DFT results

* Ca2Ce4HfN8 [I4/mmm]: DFT (r2SCAN) ρ 6.54 g/cm3, E_coh 5.80 eV per atom
* triclinic Bi₁₆O₂₅ [P1, no. 1]: DFT (r2SCAN) magnetic moment per atom 0.00 μ_B/atom
* monoclinic Na₃BiO₄ [P2/c, no. 13], (101̄) slab, against: water: band alignment in G0W0 (on r2SCAN's bands) IP (G0W0) 6.82 eV, EA (G0W0) 3.53 eV, CBM energy above the H⁺/H₂ redox level at pH 7 (G₀W₀) 0.49 eV, O₂/H₂O redox energy at pH 7 relative to the G0W0 quasiparticle VBM 1.57 eV, limiting driving force for water splitting at pH 7 on the most stable surface (G0W0) 0.49 eV
* tetragonal NbPt₇B [P4/mcc, no. 124]: r2SCAN+rVV10 bulk elastic modulus 249 GPa